Formula, Space group, System, Functional, Remark, Result
h-BN, P63/mmc, W on B's site, r2SCAN+rVV10, -, Bader charge of the W atom in charge state +2 2.27 e; Bader charge of the W atom in charge state +1 2.00 e; Bader charge of the W atom in charge state 0 1.79 e; Bader charge of the W atom in charge state -1 1.62 e; Bader charge of the W atom in charge state -2 1.40 e
ordered In0.75Al0.25As, No. 215, "W incorporated on the Al sublattice, ordered phase of the alloy", r2SCAN+rVV10, -, Bader charge of the W atom in charge state +2 1.07 e; Bader charge of the W atom in charge state +1 1.01 e
Ta3N5 (tantalum(V) nitride), No. 63, interstitial W, r2SCAN, this charge state isn't settled, Bader charge of the W atom in charge state +4 2.10 e
anatase titanium dioxide, -, interstitial W, r2SCAN, -, Bader charge of the W atom in charge state +6 3.07 e; Bader charge of the W atom in charge state +5 2.77 e; Bader charge of the W atom in charge state +4 2.51 e; Bader charge of the W atom in charge state +2 2.01 e
HfO2, Pca21, W on Hf's site, r2SCAN, -, Bader charge of the W atom in charge state -4 0.95 e